DFT results

- orthorhombic Fe2K3O4 (Fdd2), temperature: 300 K: r2SCAN+U lattice thermal conductivity within one 100 nm grain (a) 1.6 W/(m K), lattice thermal conductivity within one 100 nm grain (b) 1.7 W/(m K), lattice thermal conductivity within one 100 nm grain (c) 1.1 W/(m K)
- Zn3Al2S6 (R3), holes: HSE06+SOC Seebeck coefficient at 300 K (doping 1e+18 per cm³) 611 μV/K, Seebeck coefficient at 300 K (doping 1e+19 per cm³) 413 μV/K, Seebeck coefficient at 300 K (doping 1e+20 per cm³) 218 μV/K, Seebeck coefficient at 300 K (doping 1e+21 per cm³) 60 μV/K